Calculated properties

Within GGA-PBEsol, cubic AlNiP in No. 216 is found to have a c44 of 78.64 GPa, a Poisson's ratio (Voigt–Reuss–Hill average) of 0.345, an isotropic aggregate V_P of 6.684 km/s, a speed of sound (shear waves, polycrystal) of 3.248 km/s and an elastic Debye temperature θ_D of 458.3 K.
Within Stillinger-Weber (force field), rhombohedral Zn₅Cd₂S₅Te₂ in No. 160 is found to have a c44 of 29.63 GPa, a Poisson's ratio (Voigt–Reuss–Hill average) of 0.317, an isotropic aggregate V_P of 5.387 km/s, a speed of sound (shear waves, polycrystal) of 2.786 km/s and an elastic Debye temperature θ_D of 323.3 K.
Within MACE-MPA-0 (machine-learned potential), tetragonal Ni₂HfP₂ in No. 139 is found to have a c44 of 57.44 GPa, a Poisson's ratio (Voigt–Reuss–Hill average) of 0.359, an isotropic aggregate V_P of 5.378 km/s, a speed of sound (shear waves, polycrystal) of 2.523 km/s and an elastic Debye temperature θ_D of 360.1 K.
tetragonal GaAgMg₂Te₄ in No. 121 was studied in PET-OMAD-S (machine-learned potential), where its c44 equals 18.26 GPa, its Poisson's ratio (Voigt–Reuss–Hill average) equals 0.333, its isotropic aggregate V_P equals 3.473 km/s, its speed of sound (shear waves, polycrystal) equals 1.737 km/s and its elastic Debye temperature θ_D equals 183.4 K.
trigonal Ga₂In₄Sb₅As in No. 156 was studied in GGA-PBEsol, where its c44 equals 20.66 GPa, its Poisson's ratio (Voigt–Reuss–Hill average) equals 0.290, its calculated Vickers hardness (empirical relation) equals 3.446 GPa, its isotropic aggregate V_P equals 3.699 km/s, its speed of sound (shear waves, polycrystal) equals 2.013 km/s and its elastic Debye temperature θ_D equals 211.7 K.
rhombohedral BiAlCd₂O₆ in No. 146 was studied in MACE-MPA-0 (machine-learned potential), where its c44 equals 24.55 GPa, its Poisson's ratio (Voigt–Reuss–Hill average) equals 0.353, its isotropic aggregate V_P equals 5.034 km/s, its speed of sound (shear waves, polycrystal) equals 2.401 km/s and its elastic Debye temperature θ_D equals 342.9 K.
trigonal AlInBP₃ in No. 156 was studied in MACE-MPA-0 (machine-learned potential), where its c44 equals 25.44 GPa, its Poisson's ratio (Voigt–Reuss–Hill average) equals 0.335, its calculated Vickers hardness (empirical relation) equals 4.749 GPa, its isotropic aggregate V_P equals 6.065 km/s, its speed of sound (shear waves, polycrystal) equals 3.021 km/s and its elastic Debye temperature θ_D equals 373.6 K.
hexagonal Au₂Ta in No. 191 was studied in PET-OMAD-S (machine-learned potential), where its c44 equals 50.55 GPa, its Poisson's ratio (Voigt–Reuss–Hill average) equals 0.345, its isotropic aggregate V_P equals 4.040 km/s, its speed of sound (shear waves, polycrystal) equals 1.963 km/s and its elastic Debye temperature θ_D equals 256.8 K.